Calculated properties

compound  method  remark  result
amorphous silicon-carbon (10 at.% Si and 90 at.% C, density 2.062 g/cm³)  r2SCAN+rVV10  a learned potential made the glass; this method failed its lab check; its conductivities tend to be low  thermal conductivity (Allen-Feldman, 600 K) 1.98 W/m-K
a-Si₀.₅Ba₀.₃₃Ti₀.₁₇O₁.₆₇  r2SCAN+rVV10  a learned potential made the glass; this method failed its lab check; its conductivities tend to be low  thermal conductivity (Allen-Feldman, 600 K) 0.664 W/m-K
a-Ge₀.₁₉Sb₀.₂₅Se₀.₅₆  r2SCAN+rVV10  a learned potential made the glass; this method failed its lab check; its conductivities tend to be low  thermal conductivity (Allen-Feldman, 600 K) 0.162 W/m-K
amorphous Si79Al21 oxide  r2SCAN+rVV10  a learned potential made the glass; this method failed its lab check; its conductivities tend to be low  thermal conductivity (Allen-Feldman, 600 K) 1.12 W/m-K
a-Ta₀.₈₇Ti₀.₁₃O₂.₄₃  r2SCAN+rVV10  a learned potential made the glass; this method failed its lab check; its conductivities tend to be low  thermal conductivity (Allen-Feldman, 100 K) 0.366 W/m-K; thermal conductivity (Allen-Feldman, 150 K) 0.498 W/m-K; thermal conductivity (Allen-Feldman, 200 K) 0.592 W/m-K; thermal conductivity (Allen-Feldman, 250 K) 0.662 W/m-K; thermal conductivity (Allen-Feldman, 400 K) 0.782 W/m-K; thermal conductivity (Allen-Feldman, 500 K) 0.822 W/m-K
a-Zn–Sn–O (20 at.% Zn, 20 at.% Sn and 60 at.% O)  r2SCAN+rVV10  a learned potential made the glass; this method failed its lab check; its conductivities tend to be low  thermal conductivity (Allen-Feldman, 100 K) 0.465 W/m-K; thermal conductivity (Allen-Feldman, 150 K) 0.614 W/m-K; thermal conductivity (Allen-Feldman, 200 K) 0.716 W/m-K; thermal conductivity (Allen-Feldman, 250 K) 0.787 W/m-K; thermal conductivity (Allen-Feldman, 400 K) 0.896 W/m-K; thermal conductivity (Allen-Feldman, 500 K) 0.928 W/m-K
a-Ta₀.₇₂Al₀.₂₈O₂.₂₂  r2SCAN+rVV10  a learned potential made the glass; this method failed its lab check; its conductivities tend to be low  thermal conductivity (Allen-Feldman, 100 K) 0.337 W/m-K; thermal conductivity (Allen-Feldman, 150 K) 0.455 W/m-K; thermal conductivity (Allen-Feldman, 200 K) 0.541 W/m-K; thermal conductivity (Allen-Feldman, 250 K) 0.605 W/m-K; thermal conductivity (Allen-Feldman, 400 K) 0.720 W/m-K; thermal conductivity (Allen-Feldman, 500 K) 0.760 W/m-K
a-As₀.₁₅S₀.₈₅  r2SCAN+rVV10  a learned potential made the glass; this method failed its lab check; its conductivities tend to be low  thermal conductivity (Allen-Feldman, 600 K) 0.153 W/m-K
amorphous aluminum silicon oxynitride (Si/(Al+Si) = 0.32, N/(N+O) = 0.31)  r2SCAN+rVV10  a learned potential made the glass; this method failed its lab check; its conductivities tend to be low  thermal conductivity (Allen-Feldman, 100 K) 0.531 W/m-K; thermal conductivity (Allen-Feldman, 150 K) 0.845 W/m-K; thermal conductivity (Allen-Feldman, 200 K) 1.08 W/m-K; thermal conductivity (Allen-Feldman, 250 K) 1.26 W/m-K; thermal conductivity (Allen-Feldman, 400 K) 1.56 W/m-K; thermal conductivity (Allen-Feldman, 500 K) 1.66 W/m-K
a-Ge₀.₀₆As₀.₁Te₀.₇₆Se₀.₀₈  r2SCAN+rVV10  a learned potential made the glass; this method failed its lab check; its conductivities tend to be low  thermal conductivity (Allen-Feldman, 100 K) 0.130 W/m-K; thermal conductivity (Allen-Feldman, 150 K) 0.134 W/m-K; thermal conductivity (Allen-Feldman, 200 K) 0.136 W/m-K; thermal conductivity (Allen-Feldman, 250 K) 0.136 W/m-K; thermal conductivity (Allen-Feldman, 400 K) 0.137 W/m-K; thermal conductivity (Allen-Feldman, 500 K) 0.137 W/m-K
a-Al₀.₅₅Si₀.₄B₀.₀₅O₁.₇  r2SCAN+rVV10  a learned potential made the glass; this method failed its lab check; its conductivities tend to be low  thermal conductivity (Allen-Feldman, 600 K) 1.26 W/m-K
amorphous Zr50Ti30La20 oxide  r2SCAN+rVV10  a learned potential made the glass; this method failed its lab check; its conductivities tend to be low  thermal conductivity (Allen-Feldman, 600 K) 1.12 W/m-K